formula	space group	theory	remark	highest optical phonon frequency at Γ [cm^-1]
orthorhombic Sr2Y2AgAuSe2Te4	No. 38	r2SCAN	without LO-TO splitting	171
tetragonal Ga2N	No. 141	HSE06	without LO-TO splitting	620